Simulation summary

GGA-PBEsol predicts that a Cu_Rh center (8-fold site) in Sc-Rh-Ga compound Sc3Rh4Ga (space group R-3m) (1 out of 16) has a density of states within about 0.4 eV of the Fermi level of 0.412 states/eV per atom.
MS1 predicts that the Mo-Cr-Mn compound Mo2CrMn3 (space group R-3m) has a density of states within about 0.4 eV of the Fermi level of 1.157 states/eV per atom.
HSE predicts that the (001) surface plane of Ca-Ag-Ga compound CaAg3Ga3 (space group P21/m) (t_film = 8.9 Å) (remark: doubtful) has a work function of 4.02 eV.
rVV10 predicts that a 2D sheet of Ga2SnI6 (gallium tin iodide) (space group R3) (number of layers: 1) has a hole mass (harmonic mean over directions) of 1.607 m_e.
LDA predicts that a neutral V_S center (site 3 of 3) in Zn3MgS3Te (space group Pm) (32-atom supercell, referenced to the pure elements) (remark: doubtful: it includes the strain energy of another functional's geometry) has a formation energy of 4.13 eV.
rVV10 gives H3CdSI3 (space group P1) a lowest optical phonon at the zone centre (negative if imaginary) of 25.66 cm⁻¹.
HSE06+D3 gives a sheet of HgTeSe2 (space group C2/m) (2 layers) a theoretical smallest direct gap of 1.371 eV.
HSE gives the (001) surface of BaAuGa (space group P213) (6.9 Å film) (remark: doubtful: it includes the strain energy of another functional's geometry) a surface energy of 0.71 J/m².
r²SCAN gives the Mn-Au-Cu compound MnAu8Cu2 (space group C2/m) a lowest optical phonon at the zone centre (negative if imaginary) of 49.40 cm⁻¹.
HSE gives BiSbTe2O7 (space group C2) a density of 6.094 g/cm³, a mean distance to the nearest neighbour of 1.955 Å, a lattice constant a of 8.042 Å, a lattice constant b of 7.945 Å, a lattice constant c of 6.048 Å and a β of the conventional cell of 100.2 °.
r2SCAN+SOC predicts that a K_La center (9-fold site) in La2Pt2Ge3 (lanthanum platinum germanide) (space group P21/m) (1 out of 8) (remark: doubtful: it includes the strain energy of another functional's geometry) has a substitution energy of 2.51 eV.
PET-OMAD-S (machine-learned potential) gives the (100) surface of Be4B (space group P4/nmm) (5.0 Å film) a surface energy of 2.11 J/m².